First-principles data

According to HSE, the (210) surface of MgIn2O4 (P4122) (ending in half a plane of Mg2O4 over MgIn3O4, from the bulk band edges) has an ionization energy of 7.3 eV. According to r2SCAN+U, the fluorite-type CoF2(111) surface (F-terminated, with Co beneath, from the bulk band edges) has an ionization energy of 7.8 eV. According to HSE, the scheelite-type VScO4(001) surface (No. 88) (terminated by 2 O, with ScV beneath, from the bulk band edges) has an ionization energy of 8.8 eV. At the r2SCAN+U level, the (10-1) surface plane of Na3VF6 (sodium vanadium fluoride) (No. 14) (F-terminated, with F beneath, from the bulk band edges) shows an ionization energy of 5.7 eV. At the r2SCAN+U level, the (211) surface plane of LaCrO3 (lanthanum chromium oxide) (No. 221) (terminated by half a plane of O, with LaCrO beneath, from the bulk band edges) shows an ionization energy of 5.2 eV. According to r²SCAN, the CoCu2Ba2O2S2(101) surface (No. 139) (terminated by half a plane of Ba, with O beneath, from the bulk band edges) has an ionization energy of 2.0 eV. At the HSE level, the (101) surface of α-BaZr(PO4)2 (C2/m) (ending in O over O and 2 O, from the bulk band edges) shows an ionization energy of 8.6 eV. At the r²SCAN level, the (112) surface of AgPd(SO4)2 (C2/m) (ending in O over O, from the bulk band edges) shows an ionization energy of 7.6 eV. At the HSE level, the SnZn2SiAs4(110) surface (No. 82) (ZnSnAs2-terminated, with As beneath, from the bulk band edges) shows an ionization energy of 5.3 eV. According to HSE, the (001) surface of LaCuOSe (P4/nmm) (ending in half a plane of Cu over Se, from the bulk band edges) has an ionization energy of 5.6 eV. According to r²SCAN, the NdP3O9(001) surface (No. 20) (terminated by half a plane of O, with O and PO3 beneath, from the bulk band edges) (remark: 4f levels left out) has an ionization energy of 7.7 eV. According to r²SCAN, the Cu2BaGeS4(10-10) surface (No. 152) (terminated by half a plane of S, with Ge beneath, from the bulk band edges) has an ionization energy of 4.7 eV. According to r²SCAN, the Mg6Ge2Si(001) surface (No. 71) (terminated by half a plane of Mg2Si, with Mg2Ge beneath, from the bulk band edges) has an ionization energy of 3.8 eV. At the HSE level, the GaCdSbSe(11-20) surface (No. 160) (GaCdSbSe-terminated, with GaCdSbSe beneath, from the bulk band edges) shows an ionization energy of 5.2 eV. At the HSE level, the (001) surface of Hf2NiRuSb2 (I-42d) (ending in Ru (out of NiRu) over Hf2Sb2, from the bulk band edges) shows an ionization energy of 4.2 eV. According to HSE, the TiBiSbO6(10-10) surface (No. 163) (terminated by half a plane of Bi2O4, with TiSb beneath, from the bulk band edges) has an ionization energy of 6.3 eV.